* YLuAu2In4 (Amm2): DFT (PBEsol) volume 22.1 Å³ per atom
* HgAsSb (P3m1), +2% biaxial strain in the (0001) plane: DFT (LDA) (remark: doubtful) energy relative to the unstrained cell 4.564 meV/atom
* In4AlAs5 (Cm), ε_biax = +1.5% in the (100) plane: DFT (r2SCAN) theoretical smallest direct gap 0.358 eV
* NaNiTl2F6 (I4/mmm), in the NaPdTl2F6 lattice: DFT (r2SCAN) mean distance to the nearest neighbour 2.156 Å, mean distance from the Ni site to its 6 nearest neighbours 1.903 Å